Calculated properties

Cs₃SbF₆ [R3], using the Rb₃SbF₆ cell parameters | MS-PBEl (remark: doubtful) | hole effective mass (harmonic mean over directions): 4.510 m₀
C8H6Se2 [P21/c] | rVV10 | hole effective mass (harmonic mean over directions): 2.397 m₀
InAl₃PSb₃ [R3m] | DFT-PBEsol (remark: doubtful: the gap is so narrow that the bands may be inverted) | hole effective mass (harmonic mean over directions): 0.138 m₀
Si [C2/m], under biaxial strain of +3.6% in the (010) plane | rMS-RPBEl | hole effective mass (harmonic mean over directions): 0.300 m₀ [measured: unstrained Si (Fd-3m): hole mass = 0.537 m_e]
C₁₂H₁₆NiO₂S₈ [P1̄] | OFR2 (remark: doubtful) | hole effective mass (harmonic mean over directions): 1.776 m₀
C₁₀H₄Br₄N₂ [Cc] | r2SCAN+D3(BJ) | hole effective mass (harmonic mean over directions): 5.866 m₀
orthorhombic CdP₂, under biaxial strain of -1% in the (100) plane | GLLB-SC | hole effective mass (harmonic mean over directions): 0.570 m₀
C5H6N2O5 [P-1] | MS1 | hole effective mass (harmonic mean over directions): 2.239 m₀
2H-InAgO₂ | DFT-r2SCAN (remark: doubtful) | hole effective mass (harmonic mean over directions): 1.214 m₀
ScSF [Pmmn] | TPSS (remark: doubtful) | hole effective mass (harmonic mean over directions): 0.606 m₀
Rb₂CaSe₂O₈ [R3̄m] | TASK (remark: doubtful) | hole effective mass (harmonic mean over directions): 7.035 m₀
CsAgCdS₂ [P2/c] | OFR2 | hole effective mass (harmonic mean over directions): 1.067 m₀
C₁₀H₈I₂N₂Pt [C2/c], under an applied pressure of 6 GPa | TM (remark: doubtful) | hole effective mass (harmonic mean over directions): 1.973 m₀
Mg₂ZnSnO₄ [C2/m] | DFT-r2SCAN | hole effective mass (harmonic mean over directions): 1.097 m₀ | median optical excitation energy: 4.836 eV
C18H16S2 [P21/c], at 3 GPa | rVV10 (remark: doubtful: the cell isn't fully relaxed) | hole effective mass (harmonic mean over directions): 2.910 m₀
K₂TlBr₃ [Immm] | DFT-PBEsol (remark: doubtful) | hole effective mass (harmonic mean over directions): 0.839 m₀